{"formula": "AsTe", "sg": "Fm-3m", "case": "(111) in-plane biaxial strain of +1%", "xc": "PBE", "calculated energy band gap [eV]": 0.0}
{"formula": "TiSn₃S₈", "sg": "R-3m", "case": "constrained to the ZrSn₃S₈ lattice", "xc": "PBE", "calculated energy band gap [eV]": 0.5}
{"formula": "CdAl₄O₇", "sg": "C2/c", "case": "under uniaxial strain of -1.2% in the [100] direction", "xc": "r2SCAN", "calculated energy band gap [eV]": 3.8}
{"formula": "Si₃GeSn₂", "sg": "Imm2", "case": "under uniaxial strain of -1% in the [010] direction", "xc": "PBEsol", "calculated energy band gap [eV]": 0.1}